DFT results

anti-Ruddlesden–Popper Ca4Bi2O, +4.5% shear strain between [100] and [001] | PBEsol+D3(BJ) | strain energy 3.661 meV/atom | shear stress component 1.055 GPa
rhombohedral Sc2MgO4 (R3m, rhombohedral) | DFT (LDA) | electron band mass 0.78 m₀